DFT results

Crystal, Space group, Theory, Transverse elastic wave velocity in the polycrystal [km/s], Debye temperature derived from elastic moduli [K]
BeGePAs, "I212121, No. 24", r²SCAN, 3.907, 484.4
TaNb3Au, "Cm, No. 8", MACE-MPA-0 (machine-learned potential), 2.071, 264.6
RbSnScF6, "P1, No. 1", GGA-PBEsol, 1.445, 184.1
SrCaMo2O8, "I-4, No. 82", GGA-PBEsol, 2.749, 383.5
NbVCN, "P-6m2, No. 187", GGA-PBEsol, 5.229, 802.0
ZnSiO3 (zinc metasilicate), "P-1, No. 2", HISS, 2.951, 424.9
CuGaSeS, "Cc, No. 9", PET-OMAD-S (machine-learned potential), 2.426, 299.0
B3PAsSb, "P3m1, No. 156", GGA-PBEsol, 4.771, 643.3
Ti6Zn2AlIn3, "I4mm, No. 107", SevenNet-l3i5 (machine-learned potential), 2.235, 289.2
Ti6SeO5, "P-62m, No. 189", GGA-PBEsol, 4.778, 717.5
Ba2Ag5BiSe2S4, "C2/m, No. 12", PET-MAD-S 1.6+D3(BJ) (machine-learned potential), 1.695, 196.4
Eu10MgCd, "I4/mmm, No. 139", GGA-PBEsol, 1.467, 147.7
HgZn2Te3, "C2, No. 5", GGA-PBEsol, 1.734, 192.3
Co4Al3Ge, P4/mmm, GGA-PBEsol, 3.577, 528.4
V2Mn3Si, "R-3m, No. 166", GGA-PBEsol, 3.899, 572.4
ZrTi5O6, "P-62m, No. 189", GGA-PBEsol, 4.933, 746.8
GaAl3PAs3, "Pm, No. 6", GGA-PBEsol, 3.324, 391.5
LuCuSnS3, P21/m, r²SCAN, 2.040, 244.2
Mg2Zn2STeSe2, Pmm2, GGA-PBEsol, 2.171, 248.8
HgTl2PbCl4, C2/m, GGA-PBEsol, 1.045, 112.9
Li4Si2SeS5, "P1, No. 1", SevenNet-l3i5 (machine-learned potential), 2.553, 308.6
La4Ni3PtBi4, "P-43m, No. 215", GGA-PBEsol, 2.029, 230.4
Ca4TeO3, "Pm-3m, No. 221", GGA-PBEsol, 3.612, 443.9
Li3TaSe2Te2, Cmm2, GGA-PBEsol, 1.070, 111.8